Computed values

chalcopyrite zinc silicon diphosphide (I-42d) | HSE06+D3 | mean atomic volume: 18.4 A^3/atom
UFe2As2 (I4/mmm), no spin | r2SCAN meta-GGA | mean atomic volume: 15.0 A^3/atom